DFT results

compound	symmetry	case	theory	remark	surface energy [J/m²]
hexagonal EuIn$_{2}$(10$\bar{1}$3)	P6$_{3}$/mmc	-	r2SCAN meta-GGA	-	0.83
cubic W$_{3}$Mo(110)	Fm$\bar{3}$m	-	r2SCAN meta-GGA	-	3.41
tau-boride Hf$_{2}$Ni$_{21}$B$_{6}$(311)	-	treated as non-magnetic	DFT (PBEsol)	-	2.83
cubic perovskite barium cerate(210)	-	-	r2SCAN+rVV10	-	1.06
tetragonal CaYPt$_{4}$Si$_{4}$(102)	P4mm	-	r2SCAN meta-GGA	-	1.34
cubic nickel orthotitanate(310)	Fd$\bar{3}$m	-	r2SCAN+U	-	1.85
monoclinic SbS$_{2}$(001)	C2/m	-	r2SCAN+rVV10	-	0.21
monoclinic Ca$_{2}$Zn$_{3}$Ga(20$\bar{1}$)	Cm	-	r2SCAN meta-GGA	-	0.73
orthorhombic CaNbO$_{3}$(110)	Pnma	-	DFT (PBEsol)	-	1.39
Sn2TaNb(PO4)6	R3	(0001) surface	r2SCAN meta-GGA	-	0.95
orthorhombic BaP$_{10}$(021)	Cmc2$_{1}$	-	r2SCAN meta-GGA	may be polar	0.43
rhombohedral Th$_{2}$SbP(10$\bar{1}$4)	R$\bar{3}$m	-	r2SCAN meta-GGA	-	0.83
orthorhombic Ba$_{2}$YInSe$_{5}$(113)	Cmc2$_{1}$	-	r2SCAN+rVV10	may be polar	0.66
hexagonal Nb$_{5}$CuSn$_{3}$(11$\bar{2}$2)	P6$_{3}$/mcm	-	r2SCAN+rVV10	-	2.09
tetragonal Cu$_{15}$Al$_{4}$Ge(115)	P4/mmm	-	r2SCAN meta-GGA	-	1.38
tetragonal SrIrGe$_{3}$(112)	I4mm	-	r2SCAN meta-GGA	-	1.02
Ti2GaGe3	Amm2	(102) surface	r2SCAN meta-GGA	-	1.41
monoclinic Ga$_{3}$AsTeSe$_{2}$(310)	Cm	-	r2SCAN+rVV10	-	0.59
orthorhombic Ti$_{8}$Rh$_{7}$Al$_{15}$(031)	Imm2	-	r2SCAN meta-GGA	-	2.12
orthorhombic HfTaRe(211)	Imma	-	r2SCAN meta-GGA	-	3.08
tetragonal HfZnAl$_{2}$(100)	P4/mmm	-	r2SCAN meta-GGA	-	1.82
orthorhombic Mg$_{7}$HgCd$_{24}$Te$_{32}$(110)	Fmm2	-	r2SCAN meta-GGA	-	0.80
rhombohedral Dy$_{5}$Se$_{4}$(10$\bar{1}$7)	R$\bar{3}$m	-	r2SCAN+rVV10	perhaps lowered by a distortion	0.75
Zr4GaC2	Cmcm	(023) surface	r2SCAN meta-GGA	-	1.96